Simulation summary

When cubic AuCu4In in F-43m is calculated with PBEsol, the N(E) within ~0.2 eV of E_F is 0.378 states/eV per atom, the isotropic shear modulus μ (Hill approximation) is 42.75 GPa, the Hill-averaged Young's modulus is 116.4 GPa, the elastic stiffness coefficient c11 is 182.0 GPa, the elastic stiffness coefficient c12 is 119.0 GPa and the elastic stiffness coefficient c44 is 52.46 GPa.
We ran BEEF-vdW on SrAuP in P-6m2 and found that its N(E) within ~0.2 eV of E_F is 0.097 states/eV per atom.
When rhombohedral SrNiCuZn in R3m is calculated with SCAN, the N(E) within ~0.2 eV of E_F is 0.444 states/eV per atom and the average v_F is 5.203 10⁵ m/s.
We ran SCAN on tetragonal tantalum digermanide (TaGe2) in I4/mmm and found that its N(E) within ~0.2 eV of E_F is 0.265 states/eV per atom and its average v_F is 8.227 10⁵ m/s.
We ran HSE06 on trigonal InAuNiSn in P3m1 ((11-20) biaxial strain, ε = +1.5%) and found that its N(E) within ~0.2 eV of E_F is 0.404 states/eV per atom, its average v_F is 9.582 10⁵ m/s and its mean in-plane stress (negative in compression) is 1.692 GPa.
We ran PBEsol on tetragonal RhNi3Zn4 in P4/mmm and found that its N(E) within ~0.2 eV of E_F is 0.316 states/eV per atom, its isotropic shear modulus μ (Hill approximation) is 66.91 GPa, its Hill-averaged Young's modulus is 178.6 GPa, its elastic stiffness coefficient c11 is 308.6 GPa, its elastic stiffness coefficient c12 is 68.35 GPa and its elastic stiffness coefficient c13 is 160.5 GPa.
We ran PBEsol on tetragonal ordered Ti0.5Zr0.5In0.5Ga0.5 in P4mm and found that its N(E) within ~0.2 eV of E_F is 0.735 states/eV per atom, its average v_F is 3.490 10⁵ m/s, its isotropic shear modulus μ (Hill approximation) is 60.12 GPa, its Hill-averaged Young's modulus is 153.1 GPa, its elastic stiffness coefficient c11 is 186.3 GPa and its elastic stiffness coefficient c12 is 71.90 GPa.
We ran PBEsol on tetragonal TmBi2O4Br in P4/mmm ((001) biaxial strain, ε = +0.75%) and found that its N(E) within ~0.2 eV of E_F is 0.809 states/eV per atom, its spin polarization around the Fermi energy is -100 %, its largest atomic spin magnetic moment is 1.794 Bohr magnetons, its strain energy is 1.283 meV/atom and its mean in-plane stress (negative in compression) is 1.706 GPa.
We ran PBEsol on Ca3AlO in Pm-3m (+0.5% uniaxial strain along [110]) and found that its N(E) within ~0.2 eV of E_F is 0.712 states/eV per atom.
When full-Heusler LiIrGa2 is calculated with WC, the N(E) within ~0.2 eV of E_F is 0.395 states/eV per atom and the average v_F is 8.046 10⁵ m/s.
We ran HSE06 on cubic Laves phase NaPt2 (remark: doubtful) and found that its N(E) within ~0.2 eV of E_F is 0.271 states/eV per atom.
When NaMgAgF6 in P312 is calculated with SCAN (remark: doubtful: a missing or small moment may come from starting with too little spin, or none), the N(E) within ~0.2 eV of E_F is 1.109 states/eV per atom.